DFT results

Crystal, Symmetry, Functional, Result
fischesserite Ag3AuSe2, -, AMSET (on r²SCAN's bands), mobility of electrons in the photodiode 225.9 cm²/(V s); mobility of holes in the photodiode 21.2 cm²/(V s)
HgAsP, C2221, r²SCAN+rVV10, net magnetic moment 0.0 μB per atom
Mg13GeO12, P63/mmc, r2SCAN, net magnetic moment 0.0 μB per atom
TlScS2, R-3m, HSE06, calculated least direct gap 2.56 eV